Simulation summary

[r²SCAN, for the best-conducting or the mean polarisation] HfN3Ta [Cmcm], wavelength: 633, thickness: 10: photon energy at which the interband ε2 reaches 1 for the best-conducting or the mean polarization = 0.84 eV